| Formula | Space group | Theory | Surface energy [J/m2] |
|---|---|---|---|
| V6WRu(116) surface | I4/mmm, No. 139 | r2SCAN | 3.17 |